First-principles data

| formula | space group | method | reflectance (450 nm) [%] | reflectance (550 nm) [%] | reflectance (633 nm) [%] | reflectance (650 nm) [%] |
|---|---|---|---|---|---|---|
| Pd$_8$SnAs$_2$ | C2/m | r2SCAN | 50 | 55 | 60 | 60 |
| La2Pd3Zn | Fmmm | r2SCAN | 47 | 46 | 46 | 47 |
| Ca$_2$NiPt$_3$Al$_4$ | P$\bar{4}$m2 | r2SCAN | 60 | 64 | 66 | 68 |
| LaYNiPd | Amm2 | r2SCAN | 49 | 50 | 54 | 54 |
| YNiP | P$\bar{6}$m2 | r2SCAN | 31 | 35 | 53 | 54 |
| Zr$_8$Co$_2$Pd | C2/m | r2SCAN | 53 | 53 | 56 | 57 |
| Ca$_2$Zn$_4$Ga$_3$Al | P$\bar{4}$m2 | r2SCAN | 52 | 55 | 54 | 52 |
| La$_5$Pt$_5$Au$_2$ | C2/m | r2SCAN | 43 | 41 | 43 | 43 |